Simulation summary

PET-MAD-S 1.6+D3(BJ) (machine-learned potential) run on Cs2AlGaF8 (space group I4/mmm) (remark: doubtful: the cell and its end members may not have kept one structure) finished: alloy formation enthalpy from the P4/mmm parent compounds CsAlF4 and CsGaF4 = 1.001 meV/atom